First-principles data

[r²SCAN+D3(BJ)] WMoTe4 (space group P21/m): average distance d_avg from Mo to the 8 nearest atoms = 2.784 Å